Calculated properties

triclinic HgHfV2O8 (mercury hafnium vanadium oxide) (P-1); r²SCAN+U; density ρ 7.46 g cm⁻³
monoclinic gallium antimonate (P21/c); r2SCAN meta-GGA; density ρ 6.54 g cm⁻³; decomposition energy (negative if stable) -100 meV/atom; cohesive energy 4.59 eV atom⁻¹ [measured: GaSbO4 (tetragonal, P42/mnm): density = 6.54 g/cm³ (powder, experimental density)]
tetragonal Th-Ir-Pd compound ThIrPd2 (P4/mmm); DFT (PBEsol); density ρ 14.98 g cm⁻³; decomposition energy (negative if stable) 27 meV/atom; electronic density of states at the Fermi level N(EF) 0.56 per eV per atom
cubic Cd4In6Sb12Te (I-43m); r2SCAN meta-GGA; density ρ 5.11 g cm⁻³; decomposition energy (negative if stable) 85 meV/atom; cohesive energy 2.36 eV atom⁻¹
orthorhombic PdGeSe (Pca21); r2SCAN meta-GGA; density ρ 7.62 g cm⁻³; decomposition energy (negative if stable) 5 meV/atom; cohesive energy 3.94 eV atom⁻¹; electronic density of states at the Fermi level N(EF) 0.02 per eV per atom
orthorhombic bismuth ferrite (Pna21); r²SCAN+U; density ρ 7.66 g cm⁻³ [measured: BiFeO3 (R3c): density = 8.31 g/cm³ (polycrystal, pycnometer)]
monoclinic Sc-Co compound Sc5Co2 (C2/c); r2SCAN meta-GGA; density ρ 4.14 g cm⁻³; decomposition energy (negative if stable) 42 meV/atom; cohesive energy 4.34 eV atom⁻¹; electronic density of states at the Fermi level N(EF) 1.11 per eV per atom
triclinic Cs4Sc2S5 (cesium scandium sulfide) (P-1); r2SCAN meta-GGA; density ρ 3.20 g cm⁻³; decomposition energy (negative if stable) 34 meV/atom; cohesive energy 4.09 eV atom⁻¹
orthorhombic Cs4MgZn5Te8 (cesium magnesium zinc telluride) (I222); r2SCAN meta-GGA; density ρ 4.91 g cm⁻³; decomposition energy (negative if stable) 3 meV/atom; cohesive energy 2.59 eV atom⁻¹
NaCa2C6S2 (P3m1); r2SCAN meta-GGA; density ρ 2.34 g cm⁻³; decomposition energy (negative if stable) 33 meV/atom; cohesive energy 6.03 eV atom⁻¹; electronic density of states at the Fermi level N(EF) 0.15 per eV per atom
Ti4GeN2 (Cmcm); r2SCAN meta-GGA; density ρ 5.63 g cm⁻³; decomposition energy (negative if stable) 46 meV/atom; cohesive energy 6.01 eV atom⁻¹; electronic density of states at the Fermi level N(EF) 0.46 per eV per atom
trigonal Sc2Mg12N3 (scandium magnesium nitride) (P-3m1); DFT (PBEsol); density ρ 2.24 g cm⁻³; decomposition energy (negative if stable) 25 meV/atom; electronic density of states at the Fermi level N(EF) 0.28 per eV per atom
monoclinic ordered W0.5Mo0.5O2 (P2/c); r²SCAN+U; density ρ 8.10 g cm⁻³; decomposition energy (negative if stable) 62 meV/atom
Ca3Y2C10 (C2/m); r2SCAN meta-GGA; density ρ 3.11 g cm⁻³; cohesive energy 6.27 eV atom⁻¹; electronic density of states at the Fermi level N(EF) 0.145 per eV per atom
rhombohedral NiCoMn2O6 (nickel cobalt manganese oxide) (R3); r²SCAN+U; density ρ 5.61 g cm⁻³; decomposition energy (negative if stable) 1 meV/atom
tetragonal silicon carbide (P42/mnm); r2SCAN meta-GGA; density ρ 3.10 g cm⁻³; decomposition energy (negative if stable) 84 meV/atom; cohesive energy 6.35 eV atom⁻¹ [measured: SiC (4H, P63mc): density = 3.2 g/cm³; SiC (phase not stated): cohesive energy = 1185 kJ/mol]
ZrSe3 (P21/m); r²SCAN+rVV10; density ρ 5.66 g cm⁻³; decomposition energy (negative if stable) -62 meV/atom; cohesive energy 4.76 eV atom⁻¹
trigonal Ba3Fe3NbSi2O14 (P321); r²SCAN+U; density ρ 4.73 g cm⁻³; decomposition energy (negative if stable) 3 meV/atom
rhombohedral Mg2Hf2(CN2)3N2 (R-3m); r2SCAN meta-GGA; density ρ 5.18 g cm⁻³; decomposition energy (negative if stable) 23 meV/atom; cohesive energy 6.15 eV atom⁻¹
tetragonal Ti2Fe4GaAs (titanium iron gallium arsenide) (P4/mmm); r2SCAN meta-GGA; density ρ 8.15 g cm⁻³; decomposition energy (negative if stable) 181 meV/atom; cohesive energy 4.46 eV atom⁻¹
monoclinic nickel chlorate (P21); r²SCAN+U; density ρ 3.04 g cm⁻³; decomposition energy (negative if stable) 72 meV/atom
rhombohedral MoHS (R3m); r2SCAN meta-GGA; density ρ 4.86 g cm⁻³; decomposition energy (negative if stable) 340 meV/atom; cohesive energy 3.79 eV atom⁻¹; electronic density of states at the Fermi level N(EF) 0.45 per eV per atom
cubic zinc oxide (F-43m); r2SCAN meta-GGA; density ρ 5.70 g cm⁻³; decomposition energy (negative if stable) 9 meV/atom; cohesive energy 3.76 eV atom⁻¹ [measured: ZnO (P63mc): density = 5.61 g/cm³ (bulk); ZnO (hexagonal, P63mc): cohesive energy = 3.7563 eV per atom (0 K)]
rhombohedral TiVH3 (titanium vanadium hydride) (R3m); r2SCAN meta-GGA; density ρ 4.34 g cm⁻³; decomposition energy (negative if stable) 82 meV/atom; cohesive energy 3.63 eV atom⁻¹; electronic density of states at the Fermi level N(EF) 0.22 per eV per atom
Si2(CN2)N2 (P21); r²SCAN+rVV10; density ρ 2.32 g cm⁻³; cohesive energy 6.03 eV atom⁻¹
TiTeO4 (Pna21); r2SCAN meta-GGA; density ρ 5.50 g cm⁻³; decomposition energy (negative if stable) 105 meV/atom; cohesive energy 5.15 eV atom⁻¹
cubic Ti-Nb-Al compound Ti4Nb3Al (Im-3m); r2SCAN meta-GGA; density ρ 5.96 g cm⁻³; decomposition energy (negative if stable) 82 meV/atom; cohesive energy 5.25 eV atom⁻¹; electronic density of states at the Fermi level N(EF) 1.35 per eV per atom
CaIn2N2 (R-3m); r2SCAN meta-GGA; density ρ 6.07 g cm⁻³; cohesive energy 3.86 eV atom⁻¹
orthorhombic V-Ru-Ir compound VRuIr6 (Immm); r2SCAN meta-GGA; density ρ 19.42 g cm⁻³; cohesive energy 6.96 eV atom⁻¹; electronic density of states at the Fermi level N(EF) 0.607 per eV per atom
NiBe2Al4 (Cmcm); DFT (PBEsol); density ρ 3.47 g cm⁻³; decomposition energy (negative if stable) 108 meV/atom; electronic density of states at the Fermi level N(EF) 0.27 per eV per atom
rhombohedral MgIn2Se2I2 (R-3m); r²SCAN+rVV10; density ρ 5.00 g cm⁻³; decomposition energy (negative if stable) 8 meV/atom; cohesive energy 3.09 eV atom⁻¹
Na2ZnSnGe4 (Cc); r2SCAN meta-GGA; density ρ 4.86 g cm⁻³; cohesive energy 2.92 eV atom⁻¹